Computed values

| crystal | space group | system | theory | result |
|---|---|---|---|---|
| ScZr₅N₆ (scandium zirconium nitride) | C2/m | - | r2SCAN meta-GGA | surface energy of the most stable facet and termination in the N-rich limit 1.51 J m-2 |
| Y₃ZrN₄ (yttrium zirconium nitride) | C2/m | rich: N | r2SCAN meta-GGA | surface energy of the most stable facet and termination in the N-rich limit 1.23 J m-2; Φ (lowest-energy face, lowest-energy termination, N-rich limit) 1.79 eV |
| AlZr₆N₄ (aluminum zirconium nitride) | Cmcm | - | r2SCAN meta-GGA | surface energy of the most stable facet and termination in the N-rich limit 1.59 J m-2; Φ (lowest-energy face, lowest-energy termination, N-rich limit) 3.24 eV |
| Ti₃SiN | Cmcm | - | r2SCAN meta-GGA | surface energy of the most stable facet and termination in the N-rich limit 1.88 J m-2; Φ (lowest-energy face, lowest-energy termination, N-rich limit) 4.05 eV |
| ZnHf3N2 | P63/mmc | - | r2SCAN meta-GGA | surface energy of the most stable facet and termination in the N-rich limit 1.67 J m-2; Φ (lowest-energy face, lowest-energy termination, N-rich limit) 3.29 eV |
| ordered Hf₀.₅Zr₁.₅N | P3̄m1 | rich: N | DFT (PBEsol) | surface energy of the most stable facet and termination in the N-rich limit 1.80 J m-2; Φ (lowest-energy face, lowest-energy termination, N-rich limit) 3.84 eV |
| Hf₅Si₃N | P6₃/mcm | - | r2SCAN meta-GGA | surface energy of the most stable facet and termination in the N-rich limit 1.97 J m-2; Φ (lowest-energy face, lowest-energy termination, N-rich limit) 3.84 eV |
| Ti5N2 | C2/c | - | r2SCAN meta-GGA | surface energy of the most stable facet and termination in the N-rich limit 2.22 J m-2 |
| Zr₆N₅ (zirconium nitride) | C2/m | - | r2SCAN meta-GGA | surface energy of the most stable facet and termination in the N-rich limit 1.56 J m-2 |
| Ti₃GeN | Cmcm | - | r2SCAN meta-GGA | surface energy of the most stable facet and termination in the N-rich limit 1.71 J m-2; Φ (lowest-energy face, lowest-energy termination, N-rich limit) 4.03 eV |
| Sc2HfN3 | P-3m1 | rich: N | DFT (PBEsol) | surface energy of the most stable facet and termination in the N-rich limit 1.52 J m-2; Φ (lowest-energy face, lowest-energy termination, N-rich limit) 2.33 eV |
| Sc₈ZrN₆ (scandium zirconium nitride) | R3̄ | - | r2SCAN meta-GGA | surface energy of the most stable facet and termination in the N-rich limit 1.58 J m-2; Φ (lowest-energy face, lowest-energy termination, N-rich limit) 4.52 eV |
| YHf2N3 | P-3m1 | - | r2SCAN meta-GGA | surface energy of the most stable facet and termination in the N-rich limit 1.54 J m-2; Φ (lowest-energy face, lowest-energy termination, N-rich limit) 1.77 eV |
| YZr₃N₄ (yttrium zirconium nitride) | Cmmm | rich: N | r2SCAN meta-GGA | surface energy of the most stable facet and termination in the N-rich limit 1.28 J m-2; Φ (lowest-energy face, lowest-energy termination, N-rich limit) 1.56 eV |
| Hf4ZnN2 | R-3m | rich: N | r2SCAN meta-GGA | surface energy of the most stable facet and termination in the N-rich limit 1.68 J m-2; Φ (lowest-energy face, lowest-energy termination, N-rich limit) 4.18 eV |
| Y₃Hf₂N₄ (yttrium hafnium nitride) | C2/m | - | r2SCAN meta-GGA | surface energy of the most stable facet and termination in the N-rich limit 1.29 J m-2; Φ (lowest-energy face, lowest-energy termination, N-rich limit) 2.76 eV |